Calculated properties

Sr4GdGa9 (space group #166) was studied in PBE+U, where its ΔEf equals -0.37 eV atom⁻¹.
CaZnGeAs2 (space group #187) was studied in r²SCAN+rVV10, where its ΔEf equals -0.48 eV atom⁻¹.